According to r²SCAN+rVV10, a free-standing (100) film of 6 cation layers cut from polar orthorhombic (Pca21) Hf0.5Zr0.5O2 (polar axis c, Hf and Zr in alternate planes, 1×2 cell, bare, doped with 1 La for Hf and 1 interstitial H per 51 Å² cell, dopants in the middle layers) (remark: not checked against measurements) has a solution energy (taking up hexagonal La2O3 and H2O and giving off monoclinic HfO2) of 0.587 eV per La.